DFT results

Compound & Space group & Case & Functional & Mean nearest neighbour distances (Ge–S) [Å] & Mean nearest neighbour distances (Ge–Se) [Å] \\
\hline
GeSSe (Se content 37.5%) & Pnma & configurationally random alloy & r2SCAN+rVV10 & 2.43 & 2.55 \\